perovskite polymorph of KTaO3, (110) film at +2% biaxial strain, space group Cmm2, pseudocubic axes a ≤ b / PBEsol (remark: the same calculation in PBEsol on the r2SCAN+rVV10 structure missed its lab check) / electronic dielectric constant along a 5.39 / ε_∞ along b 5.39 / cc component of the high-frequency dielectric tensor ε_∞ 5.01
gaseous MoO(SiCl3)F3 / ωB97X-D3(BJ) / electric dipole magnitude 0.44 D
gas-phase ligand-exchange reaction Ta(CH3)4Cl + Al(CH3)3 → Ta(CH3)5 + Al(CH3)2Cl / collision-limit rate theory on ωB97M-V//ωB97X-D3(BJ) (remark: not checked against measurements; no saddle was found, and the real rate may be far lower) / log10 of an upper limit on the rate constant (cm³ molecule⁻¹ s⁻¹) at 100 °C in the high-pressure limit -11.8 / log10 of an upper limit on the rate constant (cm³ molecule⁻¹ s⁻¹) at 200 °C in the high-pressure limit -11.2 / log10 of an upper limit on the rate constant (cm³ molecule⁻¹ s⁻¹) at 300 °C in the high-pressure limit -10.8 / log10 of an upper limit on the rate constant (cm³ molecule⁻¹ s⁻¹) at 400 °C in the high-pressure limit -10.5
CH3NC adsorbed on the Al/Ru-terminated RuAl(110) surface / RPBE//rev-vdW-DF2 (remark: the same calculation in rev-vdW-DF2 missed its lab check) / formation energy w.r.t. CH4(g) + NH3(g) + H2(g) 2.73 eV
additional titanium atom in the amorphous HfSiO4 matrix, mean over cells' lowest sites / PBEsol on r2SCAN geometries (remark: not checked against measurements; a learned potential made the glass) / (3+/4+) thermodynamic transition level above the valence band edge 1.95 eV
ruthenium monosilicide (RuSi) in Pm-3m, No. 221, vacancy-assisted Nb migration, on Ru's site, paired with a vacancy of Ru / RPBE on r2SCAN geometries (remark: the same calculation in r2SCAN missed its lab check; may not be converged with the cell's size; an upper bound) / activation energy of diffusion at a fixed vacancy concentration 3.08 eV
hafnon (hafnium orthosilicate), Co dopant on a Hf site, in its lowest form at each charge / DD-r2SCAN (remark: not checked against measurements) / (-/0) thermodynamic transition level above the valence band edge 1.62 eV / ∂(ε(0/-1) − E_VBM)/∂P -2 meV/GPa / pressure coefficient of E_C − ε(0/-1) 26 meV/GPa
bare GaN(10-10), band of the torsion of CH3 bonded to N (one mode per cell) at the reacting site after the step Hf(NMe2)4 → Hf(NMe2)3* + NMe2*, 1.0 nm² cell / PBEsol (remark: the product may have lower forms) / harmonic vibrational frequency 367 cm^-1
(Mg, Si) co-doped layered hexagonal Al0.67Sc0.33N with 2.08% Mg and 2.08% Si on the cation sites, layers held flat, stress-free, one quasi-random Al30Sc16SiMgN48 cell / PBEsol (remark: not checked against measurements) / unit-cell dimension a 3.439 Å / c-axis lattice parameter 4.262 Å
cubic boron nitride, C-Mg pair (C_N–Mg_B), charge +1, spin 1/2, about C1 symmetry, nucleus: Mg with 3 N at 1.86 to 1.93 Å and 1 C at 1.92 Å, part of the defect, 1.93 Å from the atom with the most spin / r2SCAN on HSE06 geometries (remark: probably depends on the cell's size) / ²⁵Mg nuclear quadrupole coupling constant 11.8 MHz / ∫(ρ↑ − ρ↓) dV over the atom's Voronoi cell 0.015 electrons
pentatitanium trisilicide (Ti5Si3) in P63/mcm, No. 193, Nb dopant on a Ti site, the lowest of the inequivalent sites / PBEsol on r2SCAN geometries (remark: not checked against measurements) / Nb impurity formation energy, referenced to bulk Nb and bulk Ti 0.24 eV
Mo at the coincidence interface of W(001) with TiN(001), one solute atom per 0.80 nm², matched at 8:9 surface cells, rotated by 45°, TiN strained by -0.2% and -0.2% / RPBE (remark: not checked against measurements; an idealized interface, with no sites tried inside the TiN) / segregation energy at the most stable site, relative to a substitutional site in bulk W (negative = favorable segregation) -0.37 eV
fluorinated rutile SnO2(110) surface with F coverage of 9.3 nm⁻², reaction Sn* + NH3(g) → Sn(NH3)* at a top Sn atom (originally bonded to 5 O and 1 F), 1.29 nm² cell / ωB97M-V//r2SCAN+rVV10 (remark: not checked against measurements; a state may be metastable; sensitive to the slab's thickness) / ΔE of ligand uptake -1.03 eV
molybdenum (Mo) in Im-3m, No. 229, randomly placed Ta atoms on Mo sites, 12.0 per 100 lattice sites, atoms at rest, averaged over directions / r2SCAN + Kubo-Greenwood on PBEsol geometries (remark: the extrapolation to zero broadening is over 20% unsure; spin-orbit coupling, which is left out, would probably raise it) / residual (zero-temperature) resistivity 4.4 micro-ohm cm / ratio of residual resistivity ρ_0 to defect content 0.37 μΩ cm per % of sites
bilayer of GaSe-type Ga2SSe (Se-Ga-Ga-S from the bottom) on GaS midway between AbbA BccB and AbbA CaaC stacking, sites lettered from the bottom, anions in capitals, strained to a common lattice / rev-vdW-DF2 (remark: not checked against measurements) / potential step (top vacuum minus bottom vacuum) -242.6 mV
MFM capacitor at 0 V (ferroelectric: Pca21 Hf0.5Zr0.5O2 (111), both electrodes: Ir (111)), 6 cation planes thick, ordered alloy, fcc Ir strained to fit the film, abrupt single-domain model, polarization counted from cubic fluorite, with 1/2 O removed for each outermost cation at its top interface, polarized toward the top interface, planes counted from the interface that the polarization points away from / r2SCAN+rVV10 (remark: not checked against measurements) / DOS at the Fermi level in cation layer 1 0.050 per eV per cation / DOS at the Fermi level in cation layer 2 0.0031 per eV per cation / DOS at the Fermi level in cation layer 3 0.00017 per eV per cation / DOS at the Fermi level in cation layer 4 0.00020 per eV per cation / DOS at the Fermi level in cation layer 5 0.0047 per eV per cation / DOS at the Fermi level in cation layer 6 0.098 per eV per cation